Computed values

| compound | space group | functional | result |
|---|---|---|---|
| C<sub>4</sub>H<sub>12</sub>O<sub>3</sub>P<sub>2</sub> | #15 | r2SCAN+rVV10 shifted to the HSE06 gap | 589 nm refractive index for polarization 8° off the c-axis 1.58; RI at 589 nm (along b) 1.60; refractive index nearly perpendicular to (100) at a wavelength of 589 nm 1.60 |
| C16H8O8Th | C2/c | r2SCAN+rVV10 shifted to the HSE06 gap | RI at 589 nm (along b) 1.64; refractive index nearly perpendicular to (100) at a wavelength of 589 nm 1.78; 589 nm refractive index for polarization 8° off the c-axis 1.85 |
| C<sub>6</sub>H<sub>13</sub>ClN<sub>2</sub> | #36 | r2SCAN+rVV10 shifted to the HSE06 gap | n<sub>a</sub>(589 nm) 1.65; RI at 589 nm (along b) 1.67; n<sub>c</sub>(589 nm) 1.66 |
| Tl<sub>4</sub>Nb<sub>2</sub>O<sub>7</sub> | #164 | r2SCAN+rVV10 shifted to the HSE06 gap | n(E ⊥ c) at 589 nm 2.31; n<sub>c</sub>(589 nm) 2.19 |
| Rb<sub>3</sub>TlV<sub>2</sub>Cl<sub>9</sub> | #12 | r2SCAN+U+rVV10 shifted to the HSE06 gap | n (λ = 589 nm, E at 35° to a) 1.78; RI at 589 nm (along b) 1.87; 589 nm refractive index for polarization 35° off the c-axis 1.89 |
| RbNaOsCl6 | C2 | r2SCAN+rVV10 shifted to the HSE06 gap | n (λ = 589 nm, E at 25° to a) 1.85; RI at 589 nm (along b) 1.90; 589 nm refractive index for polarization 26° off the c-axis 1.93 |
| K2CaV2O7 | P-1 | r2SCAN shifted to the HSE06 gap | 589 nm refractive index along an indicatrix axis inclined at 49° to b 1.79; 589 nm refractive index along an indicatrix axis inclined at 42° to b 1.87; 589 nm refractive index for polarization 26° off the c-axis 1.91 |
| C<sub>12</sub>H<sub>16</sub>CuN<sub>2</sub>O<sub>8</sub> | #2 | r2SCAN+rVV10 shifted to the HSE06 gap | 589 nm refractive index along an indicatrix axis inclined at 5° to b 1.49; n (λ = 589 nm, E at 31° to a) 1.76; 589 nm refractive index for polarization 42° off the c-axis 1.80 |
| Tl3Nd2ErSe6 | C2/m | r2SCAN+rVV10 shifted to the HSE06 gap | RI at 589 nm (along b) 2.99; n<sub>a</sub>(589 nm) 2.99; refractive index at 589 nm normal to the ab plane 3.07 |
| BaPb<sub>2</sub>GeCl<sub>8</sub> | #10 | r2SCAN shifted to the HSE06 gap + SOC | 589 nm refractive index for polarization 22° off the c-axis 2.12; RI at 589 nm (along b) 2.17; n (λ = 589 nm, E at 27° to a) 2.17 |
| CuGaBr4 | P-42c | r2SCAN+rVV10 shifted to the HSE06 gap | n(E ⊥ c) at 589 nm 1.99; n<sub>c</sub>(589 nm) 2.03 |
| GeOF<sub>2</sub> | #4 | r2SCAN+rVV10 shifted to the HSE06 gap | n (λ = 589 nm, E at 16° to a) 1.52; 589 nm refractive index for polarization 16° off the c-axis 1.54; RI at 589 nm (along b) 1.55 |
| TlDyCdCl<sub>6</sub> | #163 | r2SCAN+rVV10 shifted to the HSE06 gap | n(E ⊥ c) at 589 nm 1.85; n<sub>c</sub>(589 nm) 1.84 |
| KSmHP<sub>3</sub>O<sub>10</sub> | #2 | r2SCAN shifted to the HSE06 gap | 589 nm refractive index along an indicatrix axis inclined at 56° to b 1.60; n (λ = 589 nm, E at 23° to a) 1.61; 589 nm refractive index along an indicatrix axis inclined at 36° to b 1.62 |
| Sr3AgBiO6 | R-3c | r2SCAN shifted to the HSE06 gap | n(E ⊥ c) at 589 nm 2.04; n<sub>c</sub>(589 nm) 2.07 |
| K<sub>2</sub>SrF<sub>4</sub> | #55 | r2SCAN shifted to the HSE06 gap | n<sub>a</sub>(589 nm) 1.40; RI at 589 nm (along b) 1.40; n<sub>c</sub>(589 nm) 1.41 |
| NiGa<sub>2</sub>O<sub>4</sub> | #160 | r2SCAN+U shifted to the HSE06 gap | n(E ⊥ c) at 589 nm 1.98; n<sub>c</sub>(589 nm) 1.99 |
| PbCd<sub>2</sub>O<sub>4</sub> | #55 | r2SCAN shifted to the HSE06 gap | n<sub>a</sub>(589 nm) 2.50; RI at 589 nm (along b) 2.62; n<sub>c</sub>(589 nm) 2.62 |
| Sr<sub>6</sub>Si<sub>2</sub>O | #14 | r2SCAN shifted to the HSE06 gap | n(589 nm) nearly ⊥ ab 4.13; RI at 589 nm (along b) 4.38; n (λ = 589 nm, E at 7° to a) 4.22 |
| Rb<sub>3</sub>Nb<sub>3</sub>O<sub>6</sub>(BO<sub>3</sub>)<sub>2</sub> | #157 | r2SCAN shifted to the HSE06 gap | n(E ⊥ c) at 589 nm 2.04; n<sub>c</sub>(589 nm) 2.02 |
| Cs<sub>2</sub>Ag<sub>2</sub>MnBr<sub>6</sub> | #166 | r2SCAN+U+rVV10 shifted to the HSE06 gap | n(E ⊥ c) at 589 nm 1.99; n<sub>c</sub>(589 nm) 1.89 |
| BaSrMgSi<sub>2</sub>O<sub>7</sub> | #4 | r2SCAN shifted to the HSE06 gap | RI at 589 nm (along b) 1.66; n<sub>c</sub>(589 nm) 1.66; n<sub>a</sub>(589 nm) 1.67 |
| Na<sub>2</sub>LiPSe<sub>4</sub> | #82 | r2SCAN+rVV10 shifted to the HSE06 gap | n(E ⊥ c) at 589 nm 2.38; n<sub>c</sub>(589 nm) 2.29 |
| KEr(SO<sub>4</sub>)<sub>2</sub> | #14 | r2SCAN shifted to the HSE06 gap | RI at 589 nm (along b) 1.63; refractive index nearly perpendicular to (100) at a wavelength of 589 nm 1.64; 589 nm refractive index for polarization 10° off the c-axis 1.66 |